First-principles data

* Hf₀.₅Zr₀.₅O₂:Ti (Pca2₁, Ti on 18.8% of cation sites), σ = 0, Hf₁₃Zr₁₃Ti₆O₆₄ SQS (one configuration), lowest path found for P reversal of 32 f.u., no constraint on the path: HSE06 on r2SCAN+rVV10 geometries theoretical band-gap energy (at the transition state) 4.67 eV
* gaseous ZrH2Cl2, name: dichlorodihydridozirconium: binary-encounter-Bethe (BEB) theory on Hartree-Fock orbitals with an ωB97M-V threshold (remark: not checked against measurements; Hartree-Fock's electronic state may differ from DFT's) total electron-impact ionization cross section Q_ion(12 eV) 0.0909 Å², total electron-impact ionization cross section Q_ion(15 eV) 1.30 Å², total electron-impact ionization cross section Q_ion(20 eV) 4.28 Å², total electron-impact ionization cross section Q_ion(30 eV) 7.84 Å², total electron-impact ionization cross section Q_ion(50 eV) 10.4 Å², total electron-impact ionization cross section Q_ion(70 eV) 10.9 Å²
* 2H-molybdenum disulfide [P6₃/mmc, No. 194], P interstitial defect (Pᵢ): HSE (remark: a lower state may be missing; this method missed its lab check) trap level E_t − E_v (0/-1) 0.17 eV, trap depth E_c − E_t (0/-1) 1.28 eV
* Cu (copper) [Fm3̄m, No. 225], cleavage along a (111) plane doped with Os at Cu sites, osmium sheet concentration 4.52/nm², equivalent to 1 in every 4 primitive planar cells, neutral supercell, split at an interlayer distance of 2.06 Å: PBEsol on rescaled r2SCAN geometries (remark: not checked against measurements; may be of another magnetic state) relaxed W_sep (total for the two surfaces) 3.66 J/m2